Simulation summary

formula; symmetry; system; theory; remark; result
C54 TiSi2; Fddd; with a the shortest axis and c the longest; RPBE; not checked against measurements; "ballistic-limit conductance per cross-sectional area, current crossing the (111) plane 0.629 ×10¹⁵ S/m²; mean ballistic G/A, averaged over all planes 0.609 ×10¹⁵ S/m²"
HfNiSi; Pnma, #62; r²SCAN geometry, b < a < c setting; r2SCAN + spin-orbit coupling; -; ballistic-limit conductance per cross-sectional area, current crossing the (111) plane 0.0681 ×10¹⁵ S/m²
LiAg2Ge; Fm-3m, #225; -; r2SCAN + spin-orbit coupling; not checked against measurements; "ballistic-limit conductance per cross-sectional area, current crossing the (001) plane 0.636 ×10¹⁵ S/m²; ballistic-limit conductance per cross-sectional area, current crossing the (110) plane 0.631 ×10¹⁵ S/m²; ballistic-limit conductance per cross-sectional area, current crossing the (111) plane 0.639 ×10¹⁵ S/m²; mean ballistic G/A, averaged over all planes 0.635 ×10¹⁵ S/m²"
CaNi2Ge2; I4/mmm, #139; -; LAK; not checked against measurements; "ballistic-limit conductance per cross-sectional area, current crossing the (001) plane 0.632 ×10¹⁵ S/m²; ballistic-limit conductance per cross-sectional area, current crossing the (100) plane 0.800 ×10¹⁵ S/m²; ballistic-limit conductance per cross-sectional area, current crossing the (110) plane 0.773 ×10¹⁵ S/m²; ballistic-limit conductance per cross-sectional area, current crossing the (101) plane 0.802 ×10¹⁵ S/m²; ballistic-limit conductance per cross-sectional area, current crossing the (111) plane 0.784 ×10¹⁵ S/m²; mean ballistic G/A, averaged over all planes 0.767 ×10¹⁵ S/m²"
L10 PdCd; -; relaxed using the r2SCAN functional; hybrid DFT (HSE06); -; "ballistic-limit conductance per cross-sectional area, current crossing the (001) plane 0.809 ×10¹⁵ S/m²; ballistic-limit conductance per cross-sectional area, current crossing the (100) plane 0.602 ×10¹⁵ S/m²; ballistic-limit conductance per cross-sectional area, current crossing the (110) plane 0.511 ×10¹⁵ S/m²; ballistic-limit conductance per cross-sectional area, current crossing the (101) plane 0.634 ×10¹⁵ S/m²; ballistic-limit conductance per cross-sectional area, current crossing the (111) plane 0.610 ×10¹⁵ S/m²"
AgCdSb; F-43m, #216; relaxed using the r2SCAN functional; hybrid DFT (HSE06); without dispersion, so weakly bound layers or chains may lie too far apart; "ballistic-limit conductance per cross-sectional area, current crossing the (001) plane 0.378 ×10¹⁵ S/m²; ballistic-limit conductance per cross-sectional area, current crossing the (110) plane 0.388 ×10¹⁵ S/m²; ballistic-limit conductance per cross-sectional area, current crossing the (111) plane 0.399 ×10¹⁵ S/m²"
LaPd2Al3; P6/mmm, #191; relaxed using the r2SCAN functional; LAK; -; "ballistic-limit conductance per cross-sectional area, current crossing the (0001) plane 0.443 ×10¹⁵ S/m²; ballistic-limit conductance per cross-sectional area, current crossing the (10-10) plane 0.644 ×10¹⁵ S/m²; ballistic-limit conductance per cross-sectional area, current crossing the (11-20) plane 0.658 ×10¹⁵ S/m²; ballistic-limit conductance per cross-sectional area, current crossing the (10-11) plane 0.611 ×10¹⁵ S/m²"
full-Heusler Ni2ZrSn; -; relaxed using the r2SCAN functional; r2SCAN + spin-orbit coupling; -; "ballistic-limit conductance per cross-sectional area, current crossing the (001) plane 0.526 ×10¹⁵ S/m²; ballistic-limit conductance per cross-sectional area, current crossing the (110) plane 0.540 ×10¹⁵ S/m²; ballistic-limit conductance per cross-sectional area, current crossing the (111) plane 0.563 ×10¹⁵ S/m²"
half-Heusler LiInSn; F-43m, #216; relaxed using the r2SCAN functional; LAK; its Fermi surface is small, so slight doping could change this greatly; "ballistic-limit conductance per cross-sectional area, current crossing the (001) plane 0.0126 ×10¹⁵ S/m²; ballistic-limit conductance per cross-sectional area, current crossing the (110) plane 0.0123 ×10¹⁵ S/m²; ballistic-limit conductance per cross-sectional area, current crossing the (111) plane 0.0118 ×10¹⁵ S/m²"
Nb3AsTe3; P63/m; r2SCAN structure; r2SCAN + spin-orbit coupling; -; "ballistic-limit conductance per cross-sectional area, current crossing the (0001) plane 0.204 ×10¹⁵ S/m²; ballistic-limit conductance per cross-sectional area, current crossing the (10-10) plane 0.0933 ×10¹⁵ S/m²; ballistic-limit conductance per cross-sectional area, current crossing the (11-20) plane 0.0927 ×10¹⁵ S/m²; ballistic-limit conductance per cross-sectional area, current crossing the (10-11) plane 0.193 ×10¹⁵ S/m²"
Ni3Sn; Pmmn, #59; geometry optimized at the r²SCAN level, axis convention a < c < b; r2SCAN + spin-orbit coupling; -; ballistic-limit conductance per cross-sectional area, current crossing the (111) plane 0.744 ×10¹⁵ S/m²
NbPdSi; Pnma, #62; r²SCAN geometry, b < a < c setting; hybrid DFT (HSE06); -; ballistic-limit conductance per cross-sectional area, current crossing the (111) plane 0.376 ×10¹⁵ S/m²